Calculations on TiBr4 adsorbed on Si0.5Ge0.5(100)-(2×1), with one H on each dimer atom (coverage 0.82 per nm², intact) with r²SCAN+rVV10 (remark: one random arrangement of the alloy) yield a deformation energy of the surface of 0.01 eV, an adsorbate strain energy (distortion/interaction analysis) of 0.01 eV, an interaction energy of the deformed adsorbate and surface of -0.44 eV, a nonlocal dispersion contribution to the adsorption energy of -0.33 eV, a zero-point vibrational energy difference upon adsorption of 0.01 eV and a maximum adsorbate vibrational wavenumber (harmonic approximation) of 392 cm^-1. Calculations on NH<sub>3</sub> on the 0.25 ML fcc-O (2×2) precovered Pt(111) surface (molecular adsorbate, areal density 0.94 nm⁻²) with r²SCAN+rVV10 yield a deformation energy of the surface of 0.08 eV, an adsorbate strain energy (distortion/interaction analysis) of 0.01 eV, an interaction energy of the deformed adsorbate and surface of -1.49 eV, a nonlocal dispersion contribution to the adsorption energy of -0.22 eV, a zero-point vibrational energy difference upon adsorption of 0.14 eV and a maximum adsorbate vibrational wavenumber (harmonic approximation) of 3531 cm^-1. Calculations on trisilylamine adsorbed on Mo(110), with half a layer of O in threefold hollows (2×1) (molecular adsorbate, areal density 0.89 nm⁻²) with r²SCAN+rVV10 (remark: at best metastable, as a reacted form is lower in r2SCAN+rVV10) yield a deformation energy of the surface of 0.14 eV, an adsorbate strain energy (distortion/interaction analysis) of 0.22 eV, an interaction energy of the deformed adsorbate and surface of -1.40 eV and a nonlocal dispersion contribution to the adsorption energy of -0.59 eV. Calculations on 2,2,6,6-tetramethyl-3,5-heptanedione (enol) adsorbed on α-cristobalite SiO2(101) with 4.9 single silanols per nm² (molecular adsorbate, areal density 0.61 nm⁻²) with r²SCAN+rVV10 yield a deformation energy of the surface of 0.24 eV, an adsorbate strain energy (distortion/interaction analysis) of 0.03 eV, an interaction energy of the deformed adsorbate and surface of -1.43 eV and a nonlocal dispersion contribution to the adsorption energy of -0.53 eV. Calculations on NH3 adsorbed on bare tetragonal SrTiO3(001), TiO2-ended (coverage 0.83 per nm², intact) with r²SCAN+rVV10 (remark: the real surface's reconstruction is left out) yield a deformation energy of the surface of 0.13 eV, an adsorbate strain energy (distortion/interaction analysis) of 0.01 eV, an interaction energy of the deformed adsorbate and surface of -1.37 eV, a nonlocal dispersion contribution to the adsorption energy of -0.12 eV, a zero-point vibrational energy difference upon adsorption of 0.11 eV and a maximum adsorbate vibrational wavenumber (harmonic approximation) of 3600 cm^-1. Calculations on AlMeCl2 adsorbed on β-Si3N4(0001) with 6.0 NH2 and 6.0 NH per nm² (coverage 0.67 per nm², intact) with r²SCAN+rVV10 yield a deformation energy of the surface of 0.55 eV, an adsorbate strain energy (distortion/interaction analysis) of 0.54 eV, an interaction energy of the deformed adsorbate and surface of -3.17 eV and a nonlocal dispersion contribution to the adsorption energy of -0.32 eV. Calculations on EtOH adsorbed on bare GaN(10-10) (molecular adsorbate, areal density 1.01 nm⁻²) with r²SCAN+rVV10 (remark: at best metastable, as a reacted form is lower in r2SCAN+rVV10) yield a deformation energy of the surface of 0.30 eV, an adsorbate strain energy (distortion/interaction analysis) of 0.47 eV, an interaction energy of the deformed adsorbate and surface of -2.54 eV and a nonlocal dispersion contribution to the adsorption energy of -0.27 eV. With r²SCAN+rVV10, we obtain for tBuOH adsorbed on TiN(111), with a full layer of NH in the places of the next N (molecular adsorbate, areal density 1.08 nm⁻²) (remark: an idealized termination) a deformation energy of the surface of 0.06 eV, an adsorbate strain energy (distortion/interaction analysis) of 0.00 eV, an interaction energy of the deformed adsorbate and surface of -0.63 eV and a nonlocal dispersion contribution to the adsorption energy of -0.32 eV. With r²SCAN+rVV10, we obtain for SO2 adsorbed on Si(100)-(2×1), with one Cl on each dimer atom (coverage 0.85 per nm², intact) (remark: at best metastable, as a reacted form is lower in r2SCAN+rVV10) a deformation energy of the surface of 0.00 eV, an adsorbate strain energy (distortion/interaction analysis) of 0.00 eV, an interaction energy of the deformed adsorbate and surface of -0.20 eV, a nonlocal dispersion contribution to the adsorption energy of -0.11 eV, a zero-point vibrational energy difference upon adsorption of 0.02 eV and a maximum adsorbate vibrational wavenumber (harmonic approximation) of 1360 cm^-1. With r²SCAN+rVV10, we obtain for 4-methylamino-3-penten-2-one adsorbed on bare Cu(111) (molecular adsorbate, areal density 1.14 nm⁻²) a deformation energy of the surface of 0.07 eV, an adsorbate strain energy (distortion/interaction analysis) of 0.11 eV, an interaction energy of the deformed adsorbate and surface of -1.34 eV and a nonlocal dispersion contribution to the adsorption energy of -0.65 eV. Calculations on atomic N adsorbed on hydroxylated wurtzite ZnO(10-10), with 3.0 terminal OH, 3.0 bridging OH and 3.0 H2O per nm² (0.75 adsorbates per nm²) with r²SCAN+rVV10 (remark: at best metastable, as a reacted form is lower in r2SCAN+rVV10; a bond of the surface opens) yield a deformation energy of the surface of 1.83 eV, an interaction energy of the deformed adsorbate and surface of -2.79 eV, a nonlocal dispersion contribution to the adsorption energy of -0.10 eV, a zero-point vibrational energy difference upon adsorption of 0.09 eV and a maximum adsorbate vibrational wavenumber (harmonic approximation) of 957 cm^-1. Calculations on 1,2,4-triazole adsorbed on bare α-MoO3(010) (molecular adsorbate, areal density 0.77 nm⁻²) with r²SCAN+rVV10 yield a deformation energy of the surface of 0.04 eV, an adsorbate strain energy (distortion/interaction analysis) of 0.00 eV, an interaction energy of the deformed adsorbate and surface of -0.43 eV and a nonlocal dispersion contribution to the adsorption energy of -0.21 eV. With r²SCAN+rVV10, we obtain for Hf(NMe2)4 adsorbed on a free monolayer of MoS2, with one top S in 16 missing (molecular adsorbate, areal density 0.72 nm⁻²) (remark: the gap nearly closes, so it's sensitive to the cell and method) a deformation energy of the surface of 0.00 eV, an adsorbate strain energy (distortion/interaction analysis) of 0.17 eV, an interaction energy of the deformed adsorbate and surface of -1.00 eV and a nonlocal dispersion contribution to the adsorption energy of -0.73 eV. Calculations on GaEt3 adsorbed on bare β-Ga2O3(010) (molecular adsorbate, areal density 0.73 nm⁻²) with r²SCAN+rVV10 (remark: the surface is metastable, as it has a lower form; at best metastable, as a reacted form is lower in r2SCAN+rVV10) yield a deformation energy of the surface of 0.44 eV, an adsorbate strain energy (distortion/interaction analysis) of 0.84 eV, an interaction energy of the deformed adsorbate and surface of -3.53 eV and a nonlocal dispersion contribution to the adsorption energy of -0.65 eV. Calculations on adsorption structure of InCl<sub>3</sub> on unterminated cubic TaN(100), distorted (molecular adsorbate, areal density 0.65 nm⁻²) with r²SCAN+rVV10 (remark: partly dissociated, with a bond stretched by over 18%; the thin slab distorts; the surface is metastable, as it has a lower form; at best metastable, as a reacted form is lower in r2SCAN+rVV10) yield a deformation energy of the surface of 0.64 eV, an adsorbate strain energy (distortion/interaction analysis) of 4.19 eV, an interaction energy of the deformed adsorbate and surface of -10.16 eV, a nonlocal dispersion contribution to the adsorption energy of -0.54 eV, a zero-point vibrational energy difference upon adsorption of 0.02 eV and a maximum adsorbate vibrational wavenumber (harmonic approximation) of 280 cm^-1. Calculations on SiMe3(NEt2) adsorbed on amorphous Si2N2O with 1.7 NH2, 3.4 OH and 3.4 NH per nm² (molecular adsorbate, areal density 0.85 nm⁻²) with r²SCAN+rVV10 (remark: one small patch, and a learned potential made the glass; the surface is metastable, as it has a lower form) yield a deformation energy of the surface of 0.14 eV, an adsorbate strain energy (distortion/interaction analysis) of 0.07 eV, an interaction energy of the deformed adsorbate and surface of -1.03 eV and a nonlocal dispersion contribution to the adsorption energy of -0.50 eV. With r²SCAN+rVV10, we obtain for AlCl₃/(2×1)-O/W(110) with half a monolayer of threefold-site O (coverage 0.88 per nm², intact) (remark: at best metastable, as a reacted form is lower in r2SCAN+rVV10) a deformation energy of the surface of 0.33 eV, an adsorbate strain energy (distortion/interaction analysis) of 0.90 eV, an interaction energy of the deformed adsorbate and surface of -3.18 eV, a nonlocal dispersion contribution to the adsorption energy of -0.48 eV, a zero-point vibrational energy difference upon adsorption of 0.03 eV and a maximum adsorbate vibrational wavenumber (harmonic approximation) of 707 cm^-1. With r²SCAN+rVV10, we obtain for TiF<sub>4</sub>/H(1 ML, fcc)/Ru(0001) (molecular adsorbate, areal density 0.99 nm⁻²) a deformation energy of the surface of 0.00 eV, an adsorbate strain energy (distortion/interaction analysis) of 0.01 eV, an interaction energy of the deformed adsorbate and surface of -0.34 eV, a nonlocal dispersion contribution to the adsorption energy of -0.24 eV, a zero-point vibrational energy difference upon adsorption of 0.01 eV and a maximum adsorbate vibrational wavenumber (harmonic approximation) of 795 cm^-1. With r²SCAN+rVV10, we obtain for Zr(NEtMe)4 adsorbed on bare MgO(100) (molecular adsorbate, areal density 0.71 nm⁻²) a deformation energy of the surface of 0.73 eV, an adsorbate strain energy (distortion/interaction analysis) of 1.37 eV, an interaction energy of the deformed adsorbate and surface of -3.91 eV and a nonlocal dispersion contribution to the adsorption energy of -1.06 eV. Calculations on trisilylamine adsorbed on hydroxylated α-Al2O3(0001), with 15.3 bridging OH per nm² (molecular adsorbate, areal density 0.73 nm⁻²) with r²SCAN+rVV10 yield a deformation energy of the surface of 0.00 eV, an adsorbate strain energy (distortion/interaction analysis) of 0.09 eV, an interaction energy of the deformed adsorbate and surface of -0.67 eV and a nonlocal dispersion contribution to the adsorption energy of -0.38 eV. With r²SCAN+rVV10, we obtain for atomic H adsorbed on a free monolayer of h-BN (0.74 adsorbates per nm²) a deformation energy of the surface of 0.00 eV, an interaction energy of the deformed adsorbate and surface of -0.07 eV, a nonlocal dispersion contribution to the adsorption energy of -0.03 eV, a zero-point vibrational energy difference upon adsorption of 0.02 eV and a maximum adsorbate vibrational wavenumber (harmonic approximation) of 227 cm^-1. With r²SCAN+rVV10, we obtain for NF3 adsorbed on bare Rh(111) (coverage 1.01 per nm², intact) (remark: at best metastable, as a reacted form is lower in r2SCAN+rVV10) a deformation energy of the surface of 0.14 eV, an adsorbate strain energy (distortion/interaction analysis) of 0.05 eV, an interaction energy of the deformed adsorbate and surface of -0.80 eV, a nonlocal dispersion contribution to the adsorption energy of -0.27 eV, a zero-point vibrational energy difference upon adsorption of -0.01 eV and a maximum adsorbate vibrational wavenumber (harmonic approximation) of 750 cm^-1. With r²SCAN+rVV10, we obtain for MoO2Cl2 adsorbed on bare GaAs(110) (coverage 0.74 per nm², intact) a deformation energy of the surface of 0.52 eV, an adsorbate strain energy (distortion/interaction analysis) of 1.12 eV, an interaction energy of the deformed adsorbate and surface of -3.08 eV, a nonlocal dispersion contribution to the adsorption energy of -0.39 eV, a zero-point vibrational energy difference upon adsorption of 0.01 eV and a maximum adsorbate vibrational wavenumber (harmonic approximation) of 883 cm^-1. With r²SCAN+rVV10, we obtain for BMe3 adsorbed on hydroxylated monoclinic HfO2(-111), with 2.3 terminal OH and 2.3 bridging OH per nm² (molecular adsorbate, areal density 0.76 nm⁻²) a deformation energy of the surface of 0.38 eV, an adsorbate strain energy (distortion/interaction analysis) of 0.90 eV, an interaction energy of the deformed adsorbate and surface of -2.22 eV and a nonlocal dispersion contribution to the adsorption energy of -0.35 eV.